The (0001) surface of PbSb2O6-type strontium metaantimonate (top layer a half-occupied layer of Sr, then 3 O, from the bulk band edges) was studied in DFT (r2SCAN), where its VBM depth below vacuum equals 5.22 eV.
Within r2SCAN+rVV10, the (001) surface of germanium difluoride (GeF2) (P2_12_12_1) (top layer F, then Ge, from the bulk band edges) is found to have a VBM depth below vacuum of 7.24 eV.
Within DFT (r2SCAN), the (110) surface of half-Heusler yttrium palladium bismuthide (top layer YPdBi, then YPdBi, from the bulk band edges) is found to have a VBM depth below vacuum of 3.56 eV.
The (001) surface of C18H12CuKN2O2 (P-1) (top layer H (out of CH), then H, H (out of CH), C, C, C, C (out of CH), 2 H, C, C (out of CH) and CH, from the bulk band edges) was studied in hybrid DFT (HSE06), where its VBM depth below vacuum equals 4.40 eV.
Within DFT (r2SCAN), the (001) surface of YIrO4 (P2_1/c) (top layer O, then Y, from the bulk band edges) is found to have a VBM depth below vacuum of 4.81 eV.
The (0001) surface of Mg3Ta6O11 (P-3m1) (top layer Mg, then Mg and 3 O, from the bulk band edges) was studied in DFT (r2SCAN), where its VBM depth below vacuum equals 3.84 eV.
The (110) surface of LaAuO3 (Pbcm) (ending in 2 O over La, from the bulk band edges) was studied in DFT (r2SCAN), where its VBM depth below vacuum equals 4.85 eV.
The (100) surface of α-barium pentafluoroaluminate (top layer F, then F, F and F, from the bulk band edges) was studied in DFT (r2SCAN), where its VBM depth below vacuum equals 9.43 eV.